Calculated properties

CsH₂SbO₄ in #4, -1.5% biaxial strain in the (001) plane / DFT (PBE) / theoretical electronic band gap 2.76 eV
W3MoS8 in P-6m2, at 1.5 GPa / r2SCAN meta-GGA / hole effective mass mh* harmonically averaged over directions 0.596 m0